BaPbSn₂O₆ (P4/mmm), under an applied pressure of 15 GPa by GGA-PBEsol => mean electron mass 0.27 electron masses
ordered W₀.₂₅Mo₀.₇₅O₃ (Pm), (001) plane strained biaxially by +1.5%, remaining dimensions unchanged by DFT-LDA => mean electron mass 1.09 electron masses
LiInF4 (R-3m) by GGA-PBE => mean electron mass 0.58 electron masses
Sn2SiGeO8 (Imm2) by r²SCAN => mean electron mass 0.27 electron masses
Tl2TeCl6 (Fm-3m) by GGA-PBE => mean electron mass 0.45 electron masses
In4Se3S (P3m1), P3m1 order with 0% unlike pairs by DFT-LDA (remark: doubtful: the gap is so narrow that the bands may be inverted) => mean electron mass 0.05 electron masses
ordered SnS₀.₂₅Se₀.₇₅ (Pm), -1% uniaxial deformation along [001] by rev-vdW-DF2 => mean electron mass 0.19 electron masses
Cs₆CoZnCl₁₀ (I4̄2m), under an applied pressure of 3 GPa by GGA-PBEsol (remark: doubtful) => mean electron mass 9.31 electron masses
CdI₂, 2D sheet, isotropic in-plane strain of -1% by GLLB-SC => mean electron mass 0.48 electron masses
Pb₂TiSnO₆ (P4mm) by GGA-PBE => mean electron mass 0.48 electron masses
GeSi5 (Imm2) by GLLB-SC (remark: doubtful) => mean electron mass 0.28 electron masses
Sr₂CdP₂ (Ibam), at the lattice parameters of Sr₂ZnP₂ by GGA-PBE => mean electron mass 0.53 electron masses
Y₂GeSiO₇ (Cm), -0.75% uniaxial deformation along [001] by vdW-DF-cx => mean electron mass 0.48 electron masses
GeSi₂N₄ (Pm) by DFT-LDA (remark: doubtful) => mean electron mass 0.58 electron masses
Cd4Zn2SSe5 (P3m1), -1.5% biaxial strain in the (0001) plane by r²SCAN => mean electron mass 0.11 electron masses
PbTiO₃ (Pm3̄m), at the lattice parameters of PbHfO₃ by GGA-PBEsol (remark: doubtful) => mean electron mass 0.76 electron masses
Ag₂GaAlS₄ (I4̄) by WC => mean electron mass 0.18 electron masses
NiBi₂SiO₆ (R3) by PBEsol+U (remark: doubtful: this method may have relaxed the cell to another structure than the given one) => mean electron mass 0.33 electron masses
SiGe5N8 (Cc), -2.4% biaxial strain in the (001) plane by GGA-PBEsol => mean electron mass 0.31 electron masses
Ga₂S₂Te (I4₁md), +3.6% biaxial strain parallel to (001) by DFT-LDA (remark: doubtful) => mean electron mass 0.20 electron masses
W₂Mo₂SeTe₇ (Pm) by rev-vdW-DF2 (remark: doubtful) => mean electron mass 0.51 electron masses
Cs₂FeCdSi₆N₆ (Fm3̄m) by DFT-LDA => mean electron mass 0.45 electron masses
YSc₃InN₅ (Cm), +1% biaxial strain parallel to (010) by GGA-PBEsol => mean electron mass 0.36 electron masses
matlockite-type BaFCl (P4/nmm), -0.5% uniaxial deformation along [110] by AM05 => mean electron mass 0.55 electron masses
GaAl3N4 (P3m1), +3% biaxial strain in the (0001) plane, other dimensions held by GGA-PBEsol => mean electron mass 0.24 electron masses
cubic perovskite LaAlO₃, -2.4% biaxial strain parallel to (111) by rSCAN => mean electron mass 0.53 electron masses
ordered Cd₀.₅Zn₀.₅S (P3m1), +1% uniaxial deformation along [0001] by GGA-PBEsol => mean electron mass 0.14 electron masses
YNbO₄ (P4̄m2) by DFT-LDA (remark: doubtful) => mean electron mass 0.58 electron masses
LaYSc₂O₆ (P3̄m1) by DFT-LDA => mean electron mass 0.92 electron masses
Y₃BiO₄Se₂ (Amm2), +0.5% biaxial strain parallel to (010) by r²SCAN => mean electron mass 0.94 electron masses
Sc₂Se₂Te (R3m) by PBE+D2 (remark: doubtful: the gap is so narrow that the bands may be inverted) => mean electron mass 0.44 electron masses
Mg₄CdZnAs₄ (Pm), (100) plane strained biaxially by -1.5%, remaining dimensions unchanged by GGA-PBE => mean electron mass 0.21 electron masses